| formula | space group | system | method | cell volume per atom [Å³/atom] |
|---|---|---|---|---|
| Ti₃MoPd₂ | P3̄m1, #164 | 12 GPa | EAM (force field) | 15.8 |